AlIn4N4As (R3m), +2.4% axial strain along [0001] at fixed cross-section by r2SCAN -> σ (uniaxial, tension positive) 5.366 GPa
Pd-Sn compound Pd8Sn3 (C2/m), +4.5% axial strain along [100] at fixed cross-section by r2SCAN -> σ (uniaxial, tension positive) 7.875 GPa
triiron aluminide (Fe3Al) (Fm-3m), uniaxial strain ε = +1.5% along [110] by r2SCAN (remark: doubtful: the cells may differ in a second way, such as a distortion that only some of them made, so their differences needn't come from the stated change) -> σ (uniaxial, tension positive) -4.437 GPa
Sn3Pb3S4Se2 (P3m1), uniaxial strain ε = -3% along [11-20] by r²SCAN+SOC -> σ (uniaxial, tension positive) -1.440 GPa
zirconium indium nitride (Zr3InN) (Pm-3m), uniaxial strain ε = -3% along [001] by r2SCAN -> σ (uniaxial, tension positive) -0.704 GPa
Cr-Au compound CrAu2 (I4/mmm), uniaxial strain ε = -1.2% along [001] by LDA -> σ (uniaxial, tension positive) -2.181 GPa
Al-Cu compound Al3Cu4 (I4/mmm), uniaxial strain ε = -1% along [001] by PBEsol (remark: doubtful: two programs disagree under PBEsol) -> σ (uniaxial, tension positive) -1.692 GPa
La-Li-Al compound LaLi3Al2 (P6/mmm), uniaxial strain ε = +0.5% along [11-20] by r2SCAN (remark: doubtful) -> σ (uniaxial, tension positive) -2.778 GPa
elemental bismuth-IV, +4.5% axial strain along [001] at fixed cross-section by HSE06 -> σ (uniaxial, tension positive) 2.449 GPa
rubidium dibromoiodate (RbIBr2) (R-3m), +2.4% axial strain along [0001] at fixed cross-section by CHGNet 0.3.0+D3(BJ) (machine-learned potential) -> σ (uniaxial, tension positive) 0.276 GPa
Ti3AlN (Pm-3m), +1.2% uniaxial strain along [001] by r2SCAN -> σ (uniaxial, tension positive) -0.765 GPa
Ba-Ir-Ni-Zn compound Ba2IrNiZn6 (R-3m), uniaxial strain ε = +1% along [1-100] by PET-OMat-S (machine-learned potential) -> σ (uniaxial, tension positive) 0.451 GPa
plumbic oxide (PbO2) (Pnma), +3% axial strain along [010] at fixed cross-section by r2SCAN -> σ (uniaxial, tension positive) 5.165 GPa
Cu-In-Sn compound CuInSn6 (R-3), uniaxial strain ε = -3.6% along [1-100] by r2SCAN -> σ (uniaxial, tension positive) 0.831 GPa
full-Heusler SnCo2Mn, uniaxial strain ε = +3% along [110] by r2SCAN -> σ (uniaxial, tension positive) 6.945 GPa
barium aluminum oxide (BaAl4O7) (C2/c), +3.6% axial strain along [001] at fixed cross-section by r2SCAN -> σ (uniaxial, tension positive) 7.011 GPa